the reaction MoCl5* → MoCl4* + Cl* on Mo(110) precovered with 5.3 H per nm², 1.12 nm² cell
functional: rev-vdW-DF2
remark: this method missed its lab check on clean surfaces' barriers; it may split as it lands; further bonds break past the saddle
activation barrier relative to the adsorbed reactant: 0.00 eV